Calculated properties

compound, case, functional, remark, E_a from the adsorbed reactant [eV]
the reaction Si3H8* → SiH3SiH2* + SiH3* on Ni/Si-terminated NiSi(111) precovered with 1.3 iPr-amd per nm², "1.54 nm² cell, iPr-amd: N,N'-diisopropylacetamidinate", optB88-vdW//rev-vdW-DF2, "the same calculation in rev-vdW-DF2 missed its lab check on clean surfaces' barriers; an adsorbed state may be short-lived; only a state on top of the layer, and a chemisorbed one may have been missed; it may split as it lands; the layer rearranges into a higher form than its reference, and a lower one may exist", 0.77